{"compound": "LiRh2Ge", "space_group": "Fm-3m", "method": "r²SCAN", "unscreened plasma energy of free electrons [eV]": 6.31, "lowest plasmon [eV]": 21.08, "sunlight absorbed by an opaque piece [%]": 42, "daylight through a 10 nm film [%]": 29, "mean interband ε2 from 800 to 2500 nm": 13}
{"compound": "Ca2LaScS4", "space_group": "P2/m", "method": "r²SCAN", "unscreened plasma energy of free electrons [eV]": 3.89, "least unscreened plasma energy over polarisations [eV]": 3.22, "lowest plasmon [eV]": 1.95, "width of clear window above plasmon [eV]": 0.00, "sunlight absorbed by an opaque piece [%]": 59, "daylight through a 10 nm film [%]": 83}
{"compound": "Sc4RhAl", "space_group": "F-43m", "method": "r²SCAN", "unscreened plasma energy of free electrons [eV]": 1.07, "lowest plasmon [eV]": 13.05, "sunlight absorbed by an opaque piece [%]": 42, "daylight through a 10 nm film [%]": 24, "mean interband ε2 from 800 to 2500 nm": 43}
{"compound": "CaPd4Pt2", "space_group": "I4/mmm", "method": "r²SCAN", "unscreened plasma energy of free electrons [eV]": 5.01, "least unscreened plasma energy over polarisations [eV]": 4.58, "lowest plasmon [eV]": 7.49, "plasmonic quality −ε1/ε2 at 633 nm": 0.46, "sunlight absorbed by an opaque piece [%]": 35, "daylight through a 10 nm film [%]": 28}
{"compound": "SrNi4B", "space_group": "P6/mmm", "method": "r²SCAN", "unscreened plasma energy of free electrons [eV]": 2.74, "least unscreened plasma energy over polarisations [eV]": 2.58, "lowest plasmon [eV]": 20.04, "plasmonic quality −ε1/ε2 at 633 nm": 0.15, "sunlight absorbed by an opaque piece [%]": 42, "daylight through a 10 nm film [%]": 26}
{"compound": "Nd4Sb3", "space_group": "I-43d", "method": "r2SCAN+rVV10", "unscreened plasma energy of free electrons [eV]": 2.29, "lowest plasmon [eV]": 14.44, "sunlight absorbed by an opaque piece [%]": 55, "daylight through a 10 nm film [%]": 43, "mean interband ε2 from 800 to 2500 nm": 19}
{"compound": "Ba2AgZn3Sn4", "space_group": "P-4m2", "method": "r²SCAN", "unscreened plasma energy of free electrons [eV]": 3.81, "least unscreened plasma energy over polarisations [eV]": 3.10, "lowest plasmon [eV]": 11.10, "sunlight absorbed by an opaque piece [%]": 42, "daylight through a 10 nm film [%]": 23, "width of hyperbolic range [eV]": 0.09}
{"compound": "Ba2HoReO6", "space_group": "Fm-3m", "method": "r²SCAN", "unscreened plasma energy of free electrons [eV]": 1.72, "lowest plasmon [eV]": 0.93, "width of clear window above plasmon [eV]": 0.29, "sunlight absorbed by an opaque piece [%]": 78, "daylight through a 10 nm film [%]": 97, "mean interband ε2 from 800 to 2500 nm": 2.5}
{"compound": "Ti4InC2Sb", "space_group": "P-6m2", "method": "r²SCAN", "unscreened plasma energy of free electrons [eV]": 3.85, "least unscreened plasma energy over polarisations [eV]": 1.90, "lowest plasmon [eV]": 16.10, "plasmonic quality −ε1/ε2 at 633 nm": 0.16, "sunlight absorbed by an opaque piece [%]": 44, "daylight through a 10 nm film [%]": 30}
{"compound": "LaPd2SnSb", "space_group": "P4/nmm", "method": "r²SCAN", "unscreened plasma energy of free electrons [eV]": 4.20, "least unscreened plasma energy over polarisations [eV]": 2.47, "lowest plasmon [eV]": 12.38, "plasmonic quality −ε1/ε2 at 633 nm": 0.11, "sunlight absorbed by an opaque piece [%]": 43, "daylight through a 10 nm film [%]": 33}
{"compound": "Y2NiAg", "space_group": "Amm2", "method": "r²SCAN", "unscreened plasma energy of free electrons [eV]": 3.99, "least unscreened plasma energy over polarisations [eV]": 3.16, "lowest plasmon [eV]": 12.00, "plasmonic quality −ε1/ε2 at 633 nm": 0.28, "sunlight absorbed by an opaque piece [%]": 39, "daylight through a 10 nm film [%]": 30}
{"compound": "La3Ru2Cu4", "space_group": "C2/m", "method": "r²SCAN", "unscreened plasma energy of free electrons [eV]": 2.83, "least unscreened plasma energy over polarisations [eV]": 2.16, "lowest plasmon [eV]": 11.17, "plasmonic quality −ε1/ε2 at 633 nm": 0.04, "sunlight absorbed by an opaque piece [%]": 41, "daylight through a 10 nm film [%]": 18}
{"compound": "Sr2AuAl7", "space_group": "P-4m2", "method": "r²SCAN", "unscreened plasma energy of free electrons [eV]": 4.14, "least unscreened plasma energy over polarisations [eV]": 1.74, "lowest plasmon [eV]": 12.90, "sunlight absorbed by an opaque piece [%]": 39, "daylight through a 10 nm film [%]": 15, "width of hyperbolic range [eV]": 0.00}
{"compound": "Cr3Rh2Ir3", "space_group": "Immm", "method": "r²SCAN", "unscreened plasma energy of free electrons [eV]": 4.47, "least unscreened plasma energy over polarisations [eV]": 3.59, "plasmonic quality −ε1/ε2 at 633 nm": 0.09, "sunlight absorbed by an opaque piece [%]": 32, "daylight through a 10 nm film [%]": 11, "width of hyperbolic range [eV]": 0.00}
{"compound": "Ba2AuTe2F2", "space_group": "P-4m2", "method": "r2SCAN+rVV10", "unscreened plasma energy of free electrons [eV]": 2.33, "least unscreened plasma energy over polarisations [eV]": 0.41, "lowest plasmon [eV]": 1.13, "width of clear window above plasmon [eV]": 0.47, "sunlight absorbed by an opaque piece [%]": 75, "daylight through a 10 nm film [%]": 84}
{"compound": "EuRu2As2", "space_group": "I4/mmm", "method": "r²SCAN", "unscreened plasma energy of free electrons [eV]": 3.39, "least unscreened plasma energy over polarisations [eV]": 3.05, "lowest plasmon [eV]": 15.91, "sunlight absorbed by an opaque piece [%]": 51, "daylight through a 10 nm film [%]": 29, "width of hyperbolic range [eV]": 0.00}